Simulation summary

* amorphous HfO2 with 6.7 OH per nm², reaction [C4H4N]* + Hf(NMe2)4 → NMe2* + [C4H4N]Hf(NMe2)3 (Hf(NMe2)4 = tetrakis(dimethylamido)hafnium) at a full inhibitor layer of pyrrole (bound by pyrrole + OH* → C4H4N* + H2O; 3.3 per nm²), less one molecule per cell,, 1.19 nm² cell, gas at 10 Pa: transition-state theory on r²SCAN+rVV10 (remark: not checked against measurements; from a constrained structure, not a true saddle; one patch of a glass that a learned potential made; the products lie above the transition state; with estimated vibrations) log10 of the frequency factor for reaction of the adsorbed molecule in s⁻¹ at 250 °C 8.9, base-10 logarithm of the unimolecular rate constant from the adsorbed state in s⁻¹ at 250 °C 2.2